Computed values

wurtzite ZnO (P63mc), Co on Zn's site, charge +1, spin 2, about Cs symmetry, nucleus: Co with 4 O at 1.86 to 1.89 Å, part of the defect and with the most spin by PBEsol on HSE06 geometries (remark: transition-metal guests' couplings missed their lab check; not a gapped ground state in this method; the orbital term is left out, and may be large) => ⁵⁹Co Fermi contact coupling constant -113 MHz, ⁵⁹Co dipolar hyperfine term A_dip (A∥ = A_iso + 2A_dip) 9.52 MHz
m-HfO₂, Co_Hf, charge -1, spin 2, about C1 symmetry, nucleus: Co with 5 O at 1.92 to 2.26 Å, part of the defect and with the most spin by hybrid DFT (HSE06) (remark: transition-metal guests' couplings missed their lab check; the orbital term is left out, and may be large) => ⁵⁹Co Fermi contact coupling constant -170 MHz, ⁵⁹Co dipolar hyperfine term A_dip (A∥ = A_iso + 2A_dip) 42.4 MHz
4H-SiC (P63mc), interstitial Co, 4H polytype, charge +1, spin 1, about C3v symmetry, nucleus: Co with 6 C at 2.12 to 2.29 Å and 6 Si at 2.12 to 2.53 Å, part of the defect and with the most spin by hybrid DFT (HSE06) (remark: transition-metal guests' couplings missed their lab check; the orbital term is left out, and may be large) => ⁵⁹Co Fermi contact coupling constant -147 MHz, ⁵⁹Co dipolar hyperfine term A_dip (A∥ = A_iso + 2A_dip) -3.12 MHz
wurtzite GaN, Coᵢ, charge +2, spin 3/2, about C3v symmetry, nucleus: Co with 3 N at 2.04 Å and 6 Ga at 2.32 to 2.58 Å, part of the defect and with the most spin by hybrid DFT (HSE06) (remark: transition-metal guests' couplings missed their lab check; the orbital term is left out, and may be large) => ⁵⁹Co Fermi contact coupling constant -133 MHz, ⁵⁹Co dipolar hyperfine term A_dip (A∥ = A_iso + 2A_dip) 16.7 MHz